Calculated properties

## orthorhombic ordered Ti4Sn0.5Ge0.5N2O (Imm2)
PET-MAD-S 1.6 (machine-learned potential) results
volume: 11.6 Å³ per atom